Calculations on an ordered monolayer of the thiol C18H38S (R-SH → RS* + ½ H2, R = octadecyl) on pristine Al(111) (4.84 molecules per square nanometre, with 1 in the computational cell) with optB88-vdW on rev-vdW-DF2 geometries (remark: not checked against measurements; noisy by about 0.05 eV) yield a bare-surface work function Φ0 of 4.26 eV.
With r2SCAN+rVV10 on rev-vdW-DF2 geometries, we obtain for an ordered monolayer of the phosphonic acid C10H6F17O3P (R-PO(OH)2 → RPO3H* + ½ H2, R = 1H,1H,2H,2H-perfluorodecyl) on pristine Cu(110) (3.19 molecules per square nanometre, with 2 in the computational cell) (remark: not checked against measurements) a bare-surface work function Φ0 of 4.56 eV.